Within DFT-r2SCAN, La3YAg2 (Pmc21) is found to have a real part of the dielectric function at 633 nm of -7.7 and an imaginary part of the relative permittivity at 633 nm of 20. C14H10F2N2O2 (P2_1/c, monoclinic) was studied in r2SCAN+rVV10, where its hole effective mass along the b axis equals 3.5 m_0 and its mh* along a equals 8.2 m_0. Within DFT-r2SCAN, Sn6Ti10B (P-31m, trigonal) (remark: metallic, and in good metals electrons carry most of the heat) is found to have a ratio of bulk modulus to shear modulus of 1.72, a speed of sound (longitudinal) of 5.64 km s⁻¹, a vt of 3.23 km s⁻¹, a vm of 3.59 km s⁻¹, a Debye temperature TD of 408 K and a κ_min of 0.98 W/m·K. Within r2SCAN+rVV10 shifted to the HSE06 gap, Dy3TbLi4Te8 (R-3m, rhombohedral) is found to have a zero-frequency electronic refractive index of 2.78, an ion-clamped dielectric constant of 7.73, an index of refraction n for 589 nm light of 3.18, a long-wavelength Δn of 0.135, an optical birefringence at 589 nm of 0.271 and an optical absorption edge at 1 μm⁻¹ (direct transitions only) of 2.77 eV. Within DFT-r2SCAN, NbCaGe (P4/nmm, tetragonal) is found to have a dNN(Nb–Ge) of 2.77 angstrom and a dNN(Ca–Ge) of 3.01 angstrom. Ir6GaAl5 (Cmmm) was studied in DFT-r2SCAN, where its unscreened free-carrier plasma energy ħω_p equals 4.40 eV, its solar absorptance αs (opaque) equals 49 %, its visible light transmittance of a 10 nm film equals 33 % and its mean interband ε″ (800–2500 nm) equals 24. Sn2In3Ca (Cmmm, orthorhombic) was studied in DFT-r2SCAN, where its Fermi-level density of states g(EF) in the presence of SOC equals 0.54 per eV per atom. Ga6Ag (P4/mmm, tetragonal) was studied in DFT-r2SCAN, where its ⟨V_Bader⟩(Ag) equals 18.3 Å³ and its ⟨V_Bader⟩(Ga) equals 18.1 Å³. BaAs2S4 (Cc, monoclinic) was studied in DFT-HSE06, where its theoretical min. direct gap equals 2.89 eV and its theoretical Eg (with SOC) equals 2.80 eV. Within DFT-r2SCAN, TaHfN (P3m1, trigonal) is found to have a B0 of 245 GPa. CrCa2N2 (C2/m, monoclinic) was studied in DFT-r2SCAN, where its modulus of rigidity equals 50.1 GPa, its Young's modulus E equals 126 GPa, its Poisson ratio equals 0.26, its mass per unit volume equals 3.42 g cm⁻³, its bulk modulus equals 86.7 GPa and its universal anisotropy equals 0.33. Ir4NiCo (Cmc2_1, orthorhombic) was studied in DFT-r2SCAN, where its average volume per atom equals 13 Å3/atom. PtPd3S4 (P4_2/m, tetragonal) was studied in DFT-r2SCAN, where its bandgap (r2SCAN, SOC not included) equals 0.18 eV. C12H17ClO3 (P-1, triclinic) was studied in r2SCAN+rVV10, where its average volume per atom equals 8 Å3/atom. Within DFT-r2SCAN, GaMnCuSe3 (Cm, monoclinic) is found to have a magnetization M of 0.0 μB per atom. Within r2SCAN shifted to the HSE06 gap, NpBi6O12 (R-3, rhombohedral) is found to have a refractive index for 589 nm light polarised normal to the c axis of 2.39 and a refractive index n in the crystallographic c direction at λ = 589 nm of 2.44.